cubic Sc$_2$Pt$_6$B (space group Fm$\bar{3}$m) by r2SCAN meta-GGA (remark: doubtful: the cell is unstable against strain in DFT) → elastic tensor component C$_{11}$ 251.5 GPa, elastic tensor component C$_{12}$ 197.0 GPa, elastic tensor component C$_{44}$ -78.94 GPa
orthorhombic NbCo$_5$ (space group Cmmm), FM state by DFT (PBEsol) → net spin moment 0.76 μB/atom
tetragonal LaIrPdSb$_2$ (space group P4/nmm) by DFT-LDA → density of states N(E) averaged over approximately E$_F$ ± 0.2 eV 0.421 states/eV per atom
triclinic C$_{10}$H$_{10}$F$_2$CdN$_6$O$_2$ (space group P$\bar{1}$) by DFT-LDA (remark: doubtful: it includes the strain energy of another functional's geometry) → formation energy from the elements -0.50 eV atom⁻¹